DFT results

4H-silicon carbide, Pt interstitial, 4H polytype, charge state +2 by DFT (r2SCAN) => Bader atomic charge at a single C site (distance to defect centre: 1.8 Å) -1.39 e, q_Bader(C) averaged over 2 atoms 2.1 Å from the defect center -2.45 e, q_Bader(Si) averaged over 2 atoms 2.2 Å from the defect center 2.62 e, Si QTAIM charge (single atom, 2.5 Å from the defect centre, lower-valued of 2 site types there) 2.69 e, Bader charge on a single Si atom at 2.5 Å from the defect centre, the higher of 2 distinct values there 2.75 e, q_Bader(Si) averaged over 2 atoms 2.8 Å from the defect center 2.72 e
monoclinic HfO2(-111) hydroxylated to 2.3 bridged and 2.3 terminal OH groups/nm², C atom (in C2H6Al; bonded to 3 H and Al) of the adsorbed product of the step O-H* + AlMe3 → O-AlMe2* + CH4, surface concentration Γ = 0.76 nm⁻² by r²SCAN on r²SCAN+rVV10 geometries (remark: the product may have lower forms) => net Bader charge of the carbon atom in the ground state -0.69 e, net Bader charge of the core-ionized carbon atom, core-hole charge included -1.35 e, change in adsorbate Bader electron population from the ground state to the core-hole state (overestimates electron transfer) 0.11
adsorbate-free β-Si3N4(0001), C atom (bonded to 3 H and N; C-N 1.48 Å; one of 4 alike) of intact adsorbed ZrCp(NMe2)3, surface concentration Γ = 0.67 nm⁻² by r²SCAN on r²SCAN+rVV10 geometries (remark: the surface is metastable, as it has a lower form; partly dissociated, with a bond stretched by over 18%) => net Bader charge of the carbon atom in the ground state 0.27 e, net Bader charge of the core-ionized carbon atom, core-hole charge included -0.80 e, change in adsorbate Bader electron population from the ground state to the core-hole state (overestimates electron transfer) 0.15, full span of initial-state C 1s XPS shifts within the set of like atoms (highest − lowest) 0.32 eV
hydroxylated (001) surface of anatase TiO2 with 4.7 terminal OH groups per nm², C atom (bonded to 3 H and C) of intact adsorbed MeCHO, surface concentration Γ = 0.78 nm⁻² by r²SCAN on r²SCAN+rVV10 geometries (remark: the real surface's full reconstruction is left out; at best metastable, as a reacted form is lower) => net Bader charge of the carbon atom in the ground state 0.04 e, net Bader charge of the core-ionized carbon atom, core-hole charge included -1.17 e, change in adsorbate Bader electron population from the ground state to the core-hole state (overestimates electron transfer) 0.12
hydroxylated α-Al2O3(0001), with 15.3 bridging OH per nm², C atom (in a molecule with no bond to the surface; bonded to 2 H and 2 C; one of 2 alike) of intact adsorbed BuOH, coverage 0.73 per nm² by r²SCAN on r²SCAN+rVV10 geometries => net Bader charge of the carbon atom in the ground state 0.06 e, net Bader charge of the core-ionized carbon atom, core-hole charge included -1.06 e, change in adsorbate Bader electron population from the ground state to the core-hole state (overestimates electron transfer) 0.06, full span of initial-state C 1s XPS shifts within the set of like atoms (highest − lowest) 0.13 eV
ZrO2(-111) (monoclinic, hydroxylated, bridging OH at 4.5 nm⁻²), C atom (bonded to H, 2 C and Pt, and to Zr of the surface) of intact adsorbed Pt(MeCp)Me3, surface concentration Γ = 0.75 nm⁻² by r²SCAN on r²SCAN+rVV10 geometries => net Bader charge of the carbon atom in the ground state -0.20 e, net Bader charge of the core-ionized carbon atom, core-hole charge included -1.29 e, change in adsorbate Bader electron population from the ground state to the core-hole state (overestimates electron transfer) 0.09
low-cristobalite SiO2 (101) facet terminated by single silanols at 4.9/nm², C atom (in C8H23OSb2Si2; bonded to 3 H and Si; one of 6 alike) of the adsorbed product of the step O-Sb(OEt)2* + Sb(SiMe3)3 → O-Sb(OEt)(Sb(SiMe3)2)* + SiMe3(OEt) (earlier: Sb(OEt)3 binds at O-H and loses OEt as EtOH), surface concentration Γ = 0.61 nm⁻² by r²SCAN on r²SCAN+rVV10 geometries (remark: the product may have lower forms) => net Bader charge of the carbon atom in the ground state -0.73 e, full span of initial-state C 1s XPS shifts within the set of like atoms (highest − lowest) 0.35 eV